DFT results

| Formula | Symmetry | System | Theory | Calculated energy band gap [eV] |
|---|---|---|---|---|
| Ga₂GePd₈(001) surface | Immm | 11.4 Å thick film | r²SCAN+SOC | 0.00 |
| Ag₂Pt | P3̄m1 | - | PBEsol | 0.00 |
| Si₂TiWZr | Cmmm | - | HSE03 | 0.00 |
| ordered Ba₀.₇₅Ca₀.₂₅ | - | (110) thin film, ca. 14 Å thick, outermost barium exchanged for strontium | HSE06 | 0.00 |
| CSi₁₂Sn₃ | Fmm2 | - | HSE06 | 0.72 |
| TiHf6Zr2 | Amm2 | - | HSE06 | 0.00 |
| Ag₂Se₃Si(100) surface | Cmc2₁ | 6.0 Å thick film | HISS | 2.89 |
| Ag₃Ga₂Sr(110) surface | C2/m | 12.4 Å thick film | HSE06 | 0.00 |
| GeIrPd(100) surface | P4/nmm | 3.8 Å thick film | PBEsol | 0.00 |
| Se₃Sn(100) surface | P2₁/m | 5.6 Å thick film | HSE06 | 0.87 |
| CaCu₂Ga₄Y(110) surface | Amm2 | 8.9 Å thick film | HSE06 | 0.00 |
| AsGaO₄(110) surface | C222₁ | 5.0 Å thick film | HSE12s | 5.87 |
| Fe2Pt2Ni5 | - | (100) film, about 12 Å thick (on the ordered crystal's own axes), with Co for the outermost Ni | HISS | 0.00 |
| CdK₂O₂(010) surface | Pbcn | 9.2 Å thick film | HISS | 2.70 |
| Os₂P₁₂Ru | P1̄ | - | PBEsol | 1.10 |
| Cd₃S₂Te(112̄0) surface | P3m1 | 10.7 Å thick film | r²SCAN+rVV10 | 1.54 |
| Al₂Ir(101̄0) surface | P6̄2m | 18.4 Å thick film | HSE06 | 0.00 |
| AlNSiTi | P6₃mc | - | HSE06 | 0.00 |
| Cd₂MgTe₈Zn₅ | Cm | - | RS-DDH | 1.83 |
| Mn3Cu4Ge2 | P-62m | (10-10) surface, 17.9 Å film | HISS | 0.00 |
| BaAg3In | I4mm | - | HSE06 | 0.00 |
| AlPt₂Ti | P4/mmm | - | HISS+SOC | 0.00 |
| K2PtCl6-type Cl₆K₂Ti(111) surface | - | 5.6 Å thick film | HISS | 4.30 |
| S₆Sn₂Ti | P3̄1m | ultrathin sheet, 1L | HSE06+D3 | 1.45 |